First-principles data

1. SiSe2 (P-3m1): rev-vdW-DF2 E − E(Ibam) 49.14 meV/atom
2. high-temperature clinoenstatite (MgSiO3): GGA-PBE E − E(Ibam) -25.15 meV/atom
3. tetragonal SiS2 (I-42d): optB88-vdW E − E(Ibam) -8.26 meV/atom
4. BeCl2 (P-3m1): PBE+D3 E − E(Ibam) 259.2 meV/atom